Computed values

reaction Ti(CH3CH(CH3)O)(NH3)* → Ti(CH3CH(CH3)O)(NH2)* + H* on N/Ti-terminated TiN(100); harmonic transition-state theory on optB88-vdW//rev-vdW-DF2 (remark: the same calculation in rev-vdW-DF2 missed its lab check on barriers; the barrier may be too low, as DFT didn't follow the whole path); base-10 logarithm of the forward reaction rate constant in s⁻¹ at 200 °C 9.9; base-10 logarithm of the forward reaction rate constant in s⁻¹ at 300 °C 10.3; base-10 logarithm of the forward reaction rate constant in s⁻¹ at 400 °C 10.7; log10 of the reverse reaction rate per site in s⁻¹ at unit coverages and 300 °C 1.6
reaction Rh(acac)(CO)2* → Rh(CO)2* + acac* on Rh(111) precovered with 23.5 B per nm², 1.57 nm² cell, acac: acetylacetonate; harmonic transition-state theory on r2SCAN+rVV10//rev-vdW-DF2 (remark: the same calculation in rev-vdW-DF2 missed its lab check on clean surfaces' barriers; the surface itself rearranges; the layer has a lower arrangement that the search missed; the saddle has no imaginary mode on a rigid slab; the search may have missed a lower arrangement of the layer; the slab's lower magnetic state isn't used; may be too fast, as any rise to the separated fragments isn't counted); base-10 logarithm of the forward reaction rate constant in s⁻¹ at 200 °C -11.7; base-10 logarithm of the forward reaction rate constant in s⁻¹ at 300 °C -7.3; base-10 logarithm of the forward reaction rate constant in s⁻¹ at 400 °C -4.3